Simulation summary

phonons alone in r²SCAN, at 300 K predicts that SrMg3Si (space group No. 129) has a mean free path of electrons at 300 K in r2SCAN of 13.0 nm.

phonons alone in r²SCAN, at 300 K predicts that Pd2PtTl3 (space group No. 65) has a mean free path of electrons at 300 K in r2SCAN of 9.1 nm.

phonons alone in r²SCAN, at 300 K predicts that YPt2B (space group P6222) has a mean free path of electrons at 300 K in r2SCAN of 11.8 nm.

phonons alone in r²SCAN, at 300 K predicts that BaPd3Zn2 (space group No. 191) has a mean free path of electrons at 300 K in r2SCAN of 16.8 nm.

phonons alone in r²SCAN, at 300 K predicts that RaSn3 (space group No. 194) has a mean free path of electrons at 300 K in r2SCAN of 4.1 nm.

phonons alone in r²SCAN, at 300 K predicts that Au3Cd (space group No. 139) has a mean free path of electrons at 300 K in r2SCAN of 16.1 nm.

phonons alone in r²SCAN, at 300 K predicts that Zr2Ga3 (space group No. 43) has a mean free path of electrons at 300 K in r2SCAN of 5.5 nm.

phonons alone in r²SCAN, at 300 K predicts that CsCl-type ScPd has a mean free path of electrons at 300 K in r2SCAN of 7.7 nm.

phonons alone in r²SCAN, at 300 K predicts that Ba3Al2Sn2 (space group No. 71) has a mean free path of electrons at 300 K in r2SCAN of 5.8 nm.

phonons alone in r²SCAN, at 300 K gives rock-salt scandium arsenide (space group No. 225) a mean free path of electrons at 300 K in r2SCAN of 30.2 nm.

phonons alone in r²SCAN, at 300 K gives BaAl2Si2 (space group I4/mmm) a mean free path of electrons at 300 K in r2SCAN of 12.2 nm.

phonons alone in r²SCAN, at 300 K gives LiMgIrAl (space group F-43m) a mean free path of electrons at 300 K in r2SCAN of 10.8 nm.

phonons alone in r²SCAN, at 300 K gives Rh2SbTe2 (space group No. 194) a mean free path of electrons at 300 K in r2SCAN of 5.4 nm.

phonons alone in r²SCAN, at 300 K gives Ti2InB2 (space group P-6m2) a mean free path of electrons at 300 K in r2SCAN of 15.1 nm.

phonons alone in r²SCAN, at 300 K gives cubic Laves phase ScAl2 a mean free path of electrons at 300 K in r2SCAN of 9.5 nm.

phonons alone in r²SCAN, at 300 K gives ScBC (space group No. 194) a mean free path of electrons at 300 K in r2SCAN of 31.1 nm.

phonons alone in r²SCAN, at 300 K predicts that RbPd2Sb2 (space group No. 12) has a mean free path of electrons at 300 K in r2SCAN of 6.4 nm.

phonons alone in r²SCAN, at 300 K predicts that ordered Ga0.5Al0.5 (space group No. 36) has a mean free path of electrons at 300 K in r2SCAN of 17.3 nm.

phonons alone in r²SCAN, at 300 K gives ScTiH3 (space group No. 160) a mean free path of electrons at 300 K in r2SCAN of 3.6 nm.

phonons alone in r²SCAN, at 300 K predicts that dititanium oxide (Ti2O) (space group No. 58) has a mean free path of electrons at 300 K in r2SCAN of 9.6 nm.

phonons alone in r²SCAN, at 300 K predicts that CaGaN (space group No. 129) has a mean free path of electrons at 300 K in r2SCAN of 17.9 nm.

phonons alone in r²SCAN, at 300 K gives YAl2Si2 (space group No. 164) a mean free path of electrons at 300 K in r2SCAN of 12.0 nm.

phonons alone in r²SCAN, at 300 K gives Th3Al2Si3H (space group No. 189) a mean free path of electrons at 300 K in r2SCAN of 5.2 nm.

phonons alone in r²SCAN, at 300 K predicts that BaPtAs (space group No. 194) has a mean free path of electrons at 300 K in r2SCAN of 2.5 nm.